First-principles data

When ZnO (hexagonal, P63mc) with 2.78% Bi occupancy on the Zn site (1.2×10²¹ cm⁻³) (periodically repeated neutral dopants, lattice constants fixed at the undoped r2SCAN values, no SOC) is calculated with LAK on r2SCAN geometries (remark: not checked against measurements), the ⟨E⟩ of the Bi p level in the conduction band w.r.t. the valence band top is 3.98 eV, the bottom of the Bi p level in the conduction band (above the valence band edge) is 3.82 eV, the upper edge of the Bi p band in the conduction band, relative to the VBM is 4.32 eV, the occupation of the Bi p-like state in the conduction band is 0.0 % and the share on Bi of the Bi p level in the conduction band is 32 %.